DFT results

Compound & Space group & Case & Functional & Remark & Defect formation energy [eV] \\
\hline
WMo$_{3}$S$_{8}$ & P-6m2, no. 187 & neutral Mo vacancy defect, site 1b at 0 0 0.5, Mo-rich & r2SCAN+rVV10 & - & 7.4 \\
Ge$_{8}$Te$_{7}$Se & R3m, no. 160 & neutral Se vacancy defect, Se-rich & r2SCAN+rVV10 & - & 2.4 \\
V5Si3 & P63/mcm & neutral Si vacancy, Si-rich & DFT-r2SCAN & - & 3.9 \\
Mg2SiO4 & Cmc21 & neutral Mg vacancy, site 4a at 0 0.36 0.17, Mg-rich & DFT-r2SCAN & - & 8.1 \\
ZrS (zirconium monosulfide) & P4/nmm, no. 129 & neutral Zr vacancy defect, Zr-rich & DFT-r2SCAN & - & 0.6 \\
SrYSi$_{4}$N$_{7}$ & P6$_{3}$mc, no. 186 & neutral Sr vacancy defect, Sr-rich & DFT-r2SCAN & - & 7.0 \\
Mo$_{2}$Se$_{3}$S & P-6m2, no. 187 & neutral Mo vacancy defect, site 1b at 0 0 0.5, Mo-rich & r2SCAN+rVV10 & - & 6.1 \\
Mg2SnSiN4 & I-42m & neutral N vacancy, N-rich & DFT-r2SCAN & - & 3.3 \\
Zn3P2S8 & P-4n2 & neutral P vacancy, P-rich & DFT-r2SCAN & ends as S on P's site beside a vacancy of S & 3.3 \\
Al$_{2}$Te$_{5}$ & C2/m, no. 12 & neutral Te vacancy defect, site 4i at 0.41 0 0.12, Te-rich & r2SCAN+rVV10 & - & 1.2 \\
SrZn$_{2}$Ge$_{2}$ & I4/mmm, no. 139 & neutral Zn vacancy defect, Zn-rich & DFT-r2SCAN & - & 0.3 \\
B2 YMg & Pm-3m & neutral Mg vacancy, Mg-rich & DFT-r2SCAN & - & 1.6 \\